{"formula": "rhombohedral RbLuSe₂(101̄4) on orthorhombic InS(010)", "xc": "r2SCAN+rVV10", "ideal work of separation [J m⁻²]": 0.84, "shortest film–substrate distance [Å]": 2.69, "potential step due to the interface dipole [eV]": -2.33}
{"formula": "hexagonal InN(112̄0) on tetragonal AgGaSe₂(101)", "xc": "r2SCAN+rVV10", "ideal work of separation [J m⁻²]": 1.12, "shortest film–substrate distance [Å]": 1.88, "potential step due to the interface dipole [eV]": -0.27}
{"formula": "cubic HoAs(100) on tetragonal Tb₂O₂Te(103)", "xc": "r2SCAN+rVV10", "remark": "this method failed a lab check: work of separation", "ideal work of separation [J m⁻²]": 1.51}
{"formula": "tetragonal TaO₂(100) on monoclinic BiO₂(100)", "xc": "r2SCAN+rVV10", "remark": "this method failed a lab check: work of separation", "ideal work of separation [J m⁻²]": 2.78}
{"formula": "orthorhombic Ag₃Sn(100) on cubic GeTe(110)", "xc": "r2SCAN+rVV10", "remark": "this method failed a lab check: work of separation", "ideal work of separation [J m⁻²]": 0.86}
{"formula": "Pm-3m TmAu(100) on F-43m BP(110)", "xc": "r2SCAN+rVV10", "remark": "this method failed a lab check: work of separation", "ideal work of separation [J m⁻²]": 2.92}
{"formula": "Ba(110) on HfC(001) (rock salt structure)", "xc": "r2SCAN+rVV10", "ideal work of separation [J m⁻²]": 1.18, "W_ad (capped at 2γ_metal) [J m⁻²]": 0.80, "wetting angle θ [°]": 0, "interface distance d_int [Å]": 2.81}
{"formula": "monoclinic Pt₆Si₅(001) on tetragonal NbTe₄(110)", "xc": "r2SCAN+rVV10", "ideal work of separation [J m⁻²]": 1.15, "shortest film–substrate distance [Å]": 2.62, "contact potential difference V_CPD [eV]": 1.24}